According to r2SCAN, intermetallic MnRh4Sn2 (R-3m) has an electrons per atom (filled shells, Sn 5p) of 2.6 and a band centre from the Fermi level (filled shells, Sn 5p) of -3.77 eV.